Simulation summary

| formula | space group | functional | anisotropic Migdal–Eliashberg critical temperature T_c calculated with r²SCAN [K] | experimental value |
|---|---|---|---|---|
| ScZrN2 | P-3m1 | anisotropic Eliashberg theory in r2SCAN | 7.9 | - |
| MgTiB4 | P6/mmm | anisotropic Eliashberg theory in r2SCAN | 40.6 | - |
| fluorite-type PtGa2 | - | anisotropic Eliashberg theory in r2SCAN | 2.3 | superconducting temperature 1.8 K (CaF2 type) |
| Ti3Nb9AlSb3 | R3 | anisotropic Eliashberg theory in r2SCAN | 17.1 | - |
| Hf5O2N5 | C2/m | anisotropic Eliashberg theory in r2SCAN | 0.3 | - |
| Ti3NbMo2C6 | C2/m | anisotropic Eliashberg theory in r2SCAN | 13.6 | - |
| Hf6MoZn5 | Cmmm | anisotropic Eliashberg theory in r2SCAN | 0.0 | - |
| AlB2-type calcium diboride | - | anisotropic Eliashberg theory in r2SCAN | 68.8 | - |
| Na4Cl | R-3m | anisotropic Eliashberg theory in r2SCAN | 0.0 | - |
| Hf5TiN5 | C2/m | anisotropic Eliashberg theory in r2SCAN | 5.9 | - |
| Mg2Cu3Ge | R-3m | anisotropic Eliashberg theory in r2SCAN | 0.0 | - |
| ScW2C3 | R-3m | anisotropic Eliashberg theory in r2SCAN | 15.8 | - |
| ScMgTiB6 | P6mm | anisotropic Eliashberg theory in r2SCAN | 0.3 | - |
| LaOsGe3 | I4mm | anisotropic Eliashberg theory in r2SCAN | 0.3 | - |
| AlB2-type ScB2 | P6/mmm | anisotropic Eliashberg theory in r2SCAN | 0.2 | - |
| Nb5C4N | P-6m2 | anisotropic Eliashberg theory in r2SCAN | 5.4 | - |
| LaBi2 | C2/m | anisotropic Eliashberg theory in r2SCAN | 0.5 | - |
| PmPt2B2C | I4/mmm | anisotropic Eliashberg theory in r2SCAN | 15.9 | - |
| TiNb2C3 | P-3m1 | anisotropic Eliashberg theory in r2SCAN | 8.9 | - |
| ordered ScZr0.5Ti0.5N2 | R-3m | anisotropic Eliashberg theory in r2SCAN | 3.4 | - |
| B4CN2 | Imma | anisotropic Eliashberg theory in r2SCAN | 1.4 | - |
| Ti3NbN4 | Pm-3m | anisotropic Eliashberg theory in r2SCAN | 23.6 | - |
| Ti8N7 | Fm-3m | anisotropic Eliashberg theory in r2SCAN | 20.7 | - |
| Ba2La2Sc2HfRu2As2O8 | I4/mmm | anisotropic Eliashberg theory in r2SCAN | 3.3 | - |